Simulation summary

* Ca3Co2Si4O14 (space group Cm): r2SCAN calculated gap between occupied and unoccupied bands at the sampled k-points (may overestimate the band gap, reported as 0 below 0.1 eV) 1.03 eV
* Li5Fe2Mn5O12 (space group C2): PBE+U calculated gap between occupied and unoccupied bands at the sampled k-points (may overestimate the band gap, reported as 0 below 0.1 eV) 0.00 eV
* KFeZr2F11 (space group C2/m): r2SCAN calculated gap between occupied and unoccupied bands at the sampled k-points (may overestimate the band gap, reported as 0 below 0.1 eV) 1.26 eV
* SrCuNiF6 (space group P-31c): PBE+U calculated gap between occupied and unoccupied bands at the sampled k-points (may overestimate the band gap, reported as 0 below 0.1 eV) 0.00 eV